DFT results

According to PET-OMAD-S+D3(BJ) (machine-learned potential), MgZn2O3 (P3m1) (-3% uniaxial strain along [1-100]) has a cell volume per atom of 12 Å³/atom.